Simulation summary

[r2SCAN+D3(BJ)] Sr2Se3 [P-1] (remark: doubtful): hole effective mass (harmonic mean over directions) = 0.874 m₀
[r2SCAN-L] Y6ScGaN8 [#10]: effective mass of electrons = 0.25 m₀